slab of Si(110) whose top-layer atoms are each capped with one H, etch step (*Si)(*SiH)2Si(OH) + H2O(g) → (*Si)(*SiH)Si(OH)2 + *SiH2 (H2O breaking the Si-Si chain bond), supercell cross-section 1.25 nm² | transition-state theory on HSE06-D3(BJ)//r2SCAN+rVV10 with a ωB97M-V cluster correction (remark: r2SCAN+rVV10 missed its lab check on barriers) | log10(r/s⁻¹) for barrier crossing per vacant site from the gas at 1 Torr and 25 °C: -31.7 | log10(r/s⁻¹) for barrier crossing per vacant site from the gas at 1 Torr and 250 °C: -17.2 | log10(r/s⁻¹) for barrier crossing per vacant site from the gas at 1 Torr and 600 °C: -9.3 | log10 of the forward rate constant (s⁻¹) at 25 °C, starting from the adsorbed reactant: -27.0 | log10 of the forward rate constant (s⁻¹) at 250 °C, starting from the adsorbed reactant: -10.7 | log10 of the forward rate constant (s⁻¹) at 600 °C, starting from the adsorbed reactant: -2.0
low-cristobalite SiO2(101) surface with 4.9 F per 100 Å², etch step (*O)2SiF2 + CF4(g) → (*O)SiF3 + *OCF3 (CF4 breaking the Si-O back bond; once the site has reacted with 1 HF), supercell cross-section 1.63 nm² | transition-state theory on r2SCAN+rVV10 (remark: this method missed its lab check on barriers) | log10(r/s⁻¹) for barrier crossing per vacant site from the gas at 1 Torr and 25 °C: -50.0 | log10(r/s⁻¹) for barrier crossing per vacant site from the gas at 1 Torr and 250 °C: -27.9 | log10(r/s⁻¹) for barrier crossing per vacant site from the gas at 1 Torr and 600 °C: -15.9 | log10 of the forward rate constant (s⁻¹) at 25 °C, starting from the adsorbed reactant: -43.4 | log10 of the forward rate constant (s⁻¹) at 250 °C, starting from the adsorbed reactant: -19.9 | log10 of the forward rate constant (s⁻¹) at 600 °C, starting from the adsorbed reactant: -7.4